alpha-Pt$_2$Si, Sb incorporated on the Pt sublattice (Sb$_{Pt}$), 6.25% Sb doping | DFT (r2SCAN) | density of states within about 0.4 eV of the Fermi energy: 0.355 states/eV per atom
CuZr$_5$Sb$_3$ in P6$_3$/mcm, neutral Cu monovacancy (V$_{Cu}$), supercell of 36 atoms | DFT (PBEsol) | density of states within about 0.4 eV of the Fermi energy: 0.641 states/eV per atom
Nb2Pt2S7Br in Cm, far pair | MS-PBEl (remark: doubtful: the average over energy may be far from the value at the Fermi level itself, and can even change the other way) | density of states within about 0.4 eV of the Fermi energy: 0.361 states/eV per atom
Pd3Al in I4/mcm, Sn substituting for Al, 1 in 8 | DFT (PBEsol) | density of states within about 0.4 eV of the Fermi energy: 0.561 states/eV per atom
Ta2CoSi2 in C2/m | HSE12s | density of states within about 0.4 eV of the Fermi energy: 0.321 states/eV per atom
RuMoWV in F$\bar{4}$3m, neutral Mo-on-W antisite defect (Mo$_{W}$), supercell of 32 atoms | DFT (LDA) | density of states within about 0.4 eV of the Fermi energy: 1.055 states/eV per atom
In$_2$Y$_6$NO in Fm$\bar{3}$m | vdW-DF | density of states within about 0.4 eV of the Fermi energy: 0.474 states/eV per atom
bcc Au, substitutional Y impurity (Y$_{Au}$), 1-in-32 replacement | r2SCAN+SOC | density of states within about 0.4 eV of the Fermi energy: 0.271 states/eV per atom
AlB2-type HfB$_2$ | rev-vdW-DF2 | density of states within about 0.4 eV of the Fermi energy: 0.100 states/eV per atom
L12 InAg$_3$ | DFT (PBEsol) | density of states within about 0.4 eV of the Fermi energy: 0.291 states/eV per atom
Zn$_2$Au$_4$Ce in I4/mmm, Ni incorporated on the Au sublattice (Ni$_{Au}$), 1-in-16 replacement | DFT (LDA) | density of states within about 0.4 eV of the Fermi energy: 1.504 states/eV per atom | near-E$_F$ spin polarization: 2.35 % | total magnetic moment per cell: 0.153 μB | highest spin magnetic moment among all atomic sites: 0.477 μB
half-Heusler RuZrSb, Ge incorporated on the Sb sublattice (Ge$_{Sb}$), 1-in-8 replacement | DFT (r2SCAN) | density of states within about 0.4 eV of the Fermi energy: 1.087 states/eV per atom
Sc$_5$CSe$_4$ in I4/m, Cl incorporated on the Se sublattice (Cl$_{Se}$), 1-in-12 replacement | DFT (r2SCAN) | density of states within about 0.4 eV of the Fermi energy: 0.481 states/eV per atom
In$_3$Hf$_2$Mg in Cmmm | mBEEF | density of states within about 0.4 eV of the Fermi energy: 0.373 states/eV per atom
MoHfCN in P31m, Cr incorporated on the Mo sublattice (Cr$_{Mo}$) (6-fold site), 11.1% Cr doping | DFT (r2SCAN) | density of states within about 0.4 eV of the Fermi energy: 0.415 states/eV per atom
HfCo$_2$Si$_2$ in I4/mmm, Ge incorporated on the Co sublattice (Ge$_{Co}$), 1-in-10 replacement | DFT (PBEsol) | density of states within about 0.4 eV of the Fermi energy: 0.554 states/eV per atom